First-principles data

* Ba2ScTaO6 (P4/mmm), -0.5% uniaxial strain along [001]: PBEsol lowest optical phonon frequency at Γ (imaginary shown as negative) -59.87 cm-1